Computed values

Ga6AlP3As4 (No. 44), neutral vacancy on the gallium sublattice (VGa) (site 6 of 6), 28-atom cell by HSE06 → theoretical largest energy gap near the Fermi level 1.508 eV, theoretical E_gap (HOMO-LUMO) 0.000 eV
Ti3TaC2 (No. 194), nitrogen substituting for carbon (NC), 1 in 16 by r2SCAN+SOC (remark: doubtful: it includes the strain energy of another functional's geometry) → substitution energy E_sub -2.18 eV
ScSeCl, neutral Sc vacancy in a sheet, 36-atom cell by HSE12 (remark: doubtful) → ionization potential (IP) 7.47 eV
ordered FeSi0.5Ge0.5 (No. 123) by HSE06 → theoretical energy band gap 0.00 eV
Zr3Co2PdAl3 (No. 157), neutral aluminum antisite on the zirconium site (AlZr), 27-atom cell, from the pure elements by HSE06 (remark: doubtful: it includes the strain energy of another functional's geometry) → E_f 1.31 eV
ordered Hf2Fe2IrRhAl0.5In1.5 (No. 42) by HSE06 → ΔHf -0.43 eV/atom
La2Ni3PtGe4 (C222), As substituting for Ge (site 1 of 3), 1 in 12 by SOGGA (remark: doubtful: it includes the strain energy of another functional's geometry) → substitution energy E_sub -0.28 eV
spinel CdIn2O4 (Fd-3m), Mg substituting for In, 6.25% Mg by PBEsol → cell spin magnetic moment 0.998 μB, largest single-site spin moment (m_max) 0.063 μB
Zr6Fe7 (No. 166) by PET-OMat-S (machine-learned potential) → lowest optical-branch frequency at the BZ center (negative for an imaginary mode) 70.00 cm-1
CoNi2Zn (No. 123) by PET-OMat-S (machine-learned potential) → incompressibility 173 GPa
CaPd3S4 (No. 223), neutral vacancy on the palladium sublattice (VPd), 32-atom cell by B3PW91 → theoretical largest energy gap near the Fermi level 0.406 eV, theoretical E_gap (HOMO-LUMO) 0.406 eV
ZrV2O7 (Pa-3), Fe substituting for Zr, 1 in 4 by PBEsol → cell spin magnetic moment 2 μB, largest single-site spin moment (m_max) 1.486 μB